formula  symmetry  case  functional  remark  E_form [eV]
CoPt2Zr  I4/mmm  neutral vacant Zr site (Va(Zr)), 36-atom cell, chemical potentials of the pure elements  r²SCAN+rVV10  doubtful: it includes the strain energy of another functional's geometry  4.86
ClRhTe  -  neutral antisite Cl on the Te sublattice (Cl(Te)) in a sheet, 36-atom cell, chemical potentials of the pure elements  PBEsol  -  0.89
C3Hf4N3Nb2  P2/m  neutral vacant Hf site (Va(Hf)) (site 2 of 2), 24-atom cell, chemical potentials of the pure elements  LDA  doubtful: it includes the strain energy of another functional's geometry  5.92
Hf4Ta2Al3C3  C2/c  neutral C vacancy (site 1 of 2), 24-atom cell, from the pure elements  PBEsol  -  3.48
AlGa5NP5  Pm  neutral antisite N on the P sublattice (N(P)) (site 2 of 5), 24-atom cell, chemical potentials of the pure elements  PBEsol  -  0.39
AuIn3Pd12  P4/mmm  neutral vacant Pd site (Va(Pd)) (site 5 of 5), 32-atom cell, chemical potentials of the pure elements  PET-OMat-S (machine-learned potential)  -  1.03
SrYCuS3  Cmcm  neutral Sr-on-Y antisite, 36-atom cell, from the pure elements  vdW-DF-cx  doubtful: it includes the strain energy of another functional's geometry  1.79
GaPt2Si  P21/m  neutral antisite Ga on the Si sublattice (Ga(Si)), 32-atom cell, chemical potentials of the pure elements  r2SCAN  -  0.13
palladium phosphide sulfide  P213  neutral antisite Pd on the S sublattice (Pd(S)), 24-atom cell, chemical potentials of the pure elements  LDA  doubtful: it includes the strain energy of another functional's geometry  1.83
La2PtSi2  C2/m  neutral vacant Si site (Va(Si)) (9-fold site), 30-atom cell, chemical potentials of the pure elements  r²SCAN+SOC  doubtful: it includes the strain energy of another functional's geometry  2.30
S8TiZr3  -  neutral vacant S site (Va(S)) (next to 3 Zr) in a sheet, 36-atom cell, chemical potentials of the pure elements  r²SCAN+D3(BJ)-ATM  doubtful: it includes the strain energy of another functional's geometry  3.35
Al4BaO8Sr  Imm2  neutral H at an interstitial site (H(i)), 28-atom cell, chemical potentials of the pure elements  AM05  doubtful: it includes the strain energy of another functional's geometry  2.71
Ca2AgO6I  R3  neutral I interstitial, 30-atom cell, from the pure elements  PET-OMat-S (machine-learned potential)  -  2.32
N4NbTa7  P3m1  neutral vacant Ta site (Va(Ta)) (site 1 of 7), 48-atom cell, chemical potentials of the pure elements  r2SCAN  -  2.33
BrF3PdRb2  Amm2  neutral vacant Pd site (Va(Pd)), 28-atom cell, chemical potentials of the pure elements  SevenNet-l3i5 (machine-learned potential)  -  1.94
LiLuTe2  P-3m1  neutral H interstitial, 36-atom cell, from the pure elements  r2SCAN  -  1.59